We ran r2SCAN+rVV10 on Th$_{2}$N$_{2}$ICl (P4mm) and found that its ΔH$_{f}$ is -2.26 eV per atom.
When Hg$_{3}$Ag$_{4}$Y$_{6}$O$_{14}$ (P6$_{3}$/m) is calculated with r²SCAN, the ΔH$_{f}$ is -2.25 eV per atom.
When BiZrH (P$\bar{6}$m2) is calculated with r2SCAN+rVV10, the ΔH$_{f}$ is -0.55 eV per atom.
When BiLa$_{2}$O$_{4}$Cl (P4/mmm) is calculated with r²SCAN, the ΔH$_{f}$ is -2.71 eV per atom.
We ran HSE06+D3 on Au$_{2}$LiKO$_{4}$ (Pmmm) and found that its ΔH$_{f}$ is -0.70 eV per atom.
When ZrGeO4 (I41/amd) is calculated with r²SCAN, the ΔH$_{f}$ is -2.78 eV per atom.
We ran r²SCAN on YbCu4Ag (F-43m) and found that its ΔH$_{f}$ is -0.18 eV per atom.
When K$_{2}$Se$_{2}$S (Cmc2$_{1}$) is calculated with r2SCAN+rVV10, the ΔH$_{f}$ is -0.93 eV per atom.
When fluorite-type LaH$_{2}$ (Fm$\bar{3}$m) is calculated with GGA-PBE, the ΔH$_{f}$ is -0.63 eV per atom. In experiments on it, the formation enthalpy is -208 kJ/mol, or -0.719 eV/atom (298 K).
We ran r2SCAN+rVV10 on CsAcTe2 (R-3m) and found that its ΔH$_{f}$ is -1.78 eV per atom.
When ZrNiS$_{2}$ (P3m1) is calculated with HSE, the ΔH$_{f}$ is -1.38 eV per atom.
When In$_{2}$Hf$_{2}$N (P$\bar{3}$m1) is calculated with r²SCAN, the ΔH$_{f}$ is -0.80 eV per atom.
We ran r²SCAN on ScZn$_{2}$Mg$_{6}$LiO$_{10}$ (C2/m) and found that its ΔH$_{f}$ is -2.73 eV per atom.
When PtPdF$_{6}$ (R$\bar{3}$) is calculated with r²SCAN, the ΔH$_{f}$ is -1.52 eV per atom.
When PbPd$_{4}$ (I4/m) is calculated with r²SCAN, the ΔH$_{f}$ is -0.24 eV per atom.
We ran GGA-PBE on Ta$_{3}$Sr$_{2}$N$_{6}$ (C2/m) and found that its ΔH$_{f}$ is -1.06 eV per atom.
When alpha-GaLiO$_{2}$ (R$\bar{3}$m) is calculated with r²SCAN, the ΔH$_{f}$ is -2.18 eV per atom.
We ran r²SCAN on Pd$_{8}$NbTi (Pmm2) and found that its ΔH$_{f}$ is -0.47 eV per atom.
When AlNi$_{4}$Sr (Cmmm) is calculated with r²SCAN, the ΔH$_{f}$ is -0.19 eV per atom.
We ran r2SCAN+rVV10 on BaAg2GeS4 (I-42m) and found that its ΔH$_{f}$ is -0.93 eV per atom.
When LiLuO2 (I41/amd) is calculated with rev-vdW-DF2, the ΔH$_{f}$ is -3.08 eV per atom.
We ran r²SCAN on CuYTe$_{2}$ (Pnma) and found that its ΔH$_{f}$ is -1.05 eV per atom.
When LaPdGe (Imm2) is calculated with r²SCAN, the ΔH$_{f}$ is -1.01 eV per atom.
When NiMn3O8 (P4332) is calculated with r2SCAN+U, the ΔH$_{f}$ is -1.49 eV per atom.
We ran GGA-PBE on Cu$_{8}$Rb$_{3}$S$_{6}$ (C2/m) and found that its ΔH$_{f}$ is -0.49 eV per atom.
When ZrAsP (P4/nmm) is calculated with LDA, the ΔH$_{f}$ is -1.02 eV per atom.
When NbTlO$_{4}$ (P2/c) is calculated with r²SCAN, the ΔH$_{f}$ is -2.04 eV per atom.
When Os2SmSi2 (I4/mmm, #139) is calculated with r²SCAN, the ΔH$_{f}$ is -0.78 eV per atom.
We ran r²SCAN on AlScMg$_{2}$O$_{5}$ (R3m) and found that its ΔH$_{f}$ is -3.27 eV per atom.
We ran r²SCAN on Ga$_{2}$Ni (P4/mmm) and found that its ΔH$_{f}$ is -0.27 eV per atom.
We ran r2SCAN+rVV10 on NaAlTe2 (I-42d) and found that its ΔH$_{f}$ is -0.80 eV per atom.
When Ru$_{2}$Mo$_{4}$Ba$_{3}$P$_{6}$ (I4/mmm) is calculated with GGA-PBE, the ΔH$_{f}$ is -0.77 eV per atom.